Simulation summary

Formula, Symmetry, System, Functional, Computed energy gap [eV], lab value
TaSi2 (tantalum disilicide), "I4/mmm, #139", -, DFT-PBE, 0.00, "TaSi2 (P6222): band gap = 0 eV (a metal, no gap)"
β-NiZn, "Pm-3m, #221", constrained to the NiMn lattice, DFT-PBEsol, 0.00, -
GaAl2N2Sb, "P3m1, #156", -, HSE03, 0.00, -
SnS2 (tin disulfide), -, "isolated sheet, both in-plane lattice constants changed by +3%", DFT-PBEsol, 1.58, -
TiTaAlC, "P63mc, #186", -, RPBE, 0.00, -
ZrTiSi4, "F222, #22", uniaxially strained by -0.8% along [010], DFT-PBEsol, 0.00, -
MgGa2GeN4, "I-4, #82", (110) in-plane biaxial strain of +3%, PBE0@PBE, 3.29, -
WRuIrCo, "Pmmm, #47", "+1.5% strain along [100], no Poisson relaxation", revPBE, 0.00, -
CdS (cadmium sulfide), "P63mc, #186", constrained to the CdSe lattice, HSE06@PBE, 1.76, "unstrained CdS (hexagonal, P63mc): band gap = 2.42 eV"
GeSiS2Se2, "P1, #1", "58% unlike-species pairs, P1 ordering", PBE+D3, 1.83, -
Hg4Sn2S5Te, "P3m1, #156", under 1 GPa pressure, DFT-r2SCAN, 0.00, -
rock salt lanthanum arsenide, -, "-1.5% equibiaxial strain in (110), other strain components zero", PBE+D4, 0.00, -